| crystal | space group | case | functional | result |
|---|---|---|---|---|
| BaCo2F6 | P-31m | - | r2SCAN | largest spin moment on one atom 2.700 μB |
| K₂TlVSe₄ (001) surface | I4̄2m, no. 121 | 15.3 Å film | PBEsol | ionization energy 5.41 eV |
| SrScPt2Zn | I-4m2 | (100) surface, 4.2 Å film | PET-MAD-S 1.6 (machine-learned potential) | surface energy 1.09 J/m² |
| Sc₄FeRuPd₂ | P4/mmm, no. 123 | - | r2SCAN | computed band gap 0.00 eV |
| MgCe2Ni2 | P4/mbm | - | PBEsol+SOC | computed band gap 0.00 eV |
| MgPdF6 | R-3 | (10-10) surface, 5.8 Å film | HISS | computed band gap 0.00 eV |
| CdZn₅S₂Se₄ | P3m1, no. 156 | Cl atom occupying a Se lattice site (site 1 of 4), 1 in 12 | r2SCAN | lattice constant a 4.024 Å; lattice constant c 19.59 Å; mean distance from the doped site to its 4 nearest neighbours 2.616 Å; change in volume per atom 1.288 % |
| ordered Ta₀.₅Nb₀.₅C (101) surface | I4₁/amd, no. 141 | 11.9 Å film | HSE06 | density of states within about 0.2 eV of the Fermi level 0.243 states/eV per atom |
| ScZr₉Al₂ | P4/mmm, no. 123 | neutral Zr vacancy (site 4 of 4), 24-atom cell | PBEsol | density of states within about 0.4 eV of the Fermi level 1.111 states/eV per atom |
| half-Heusler TiIrAs (110) surface | F4̄3m, no. 216 | 8.3 Å film | r2SCAN | electron affinity 4.19 eV |
| ordered Mg₀.₁₂₅Cd₀.₈₇₅O | P3m1, no. 156 | Cu atom occupying a Cd lattice site (site 1 of 3), 14.3% Cu | PBEsol+DMFT | largest lasting moment of a d shell in the paramagnet 0.944 μB; largest instantaneous moment of a d shell 0.977 μB |
| Zr₃Ta₂AlC₂ (112̄0) surface | P3m1, no. 156 | 7.9 Å film | HISS | density of states within about 0.2 eV of the Fermi level 0.440 states/eV per atom |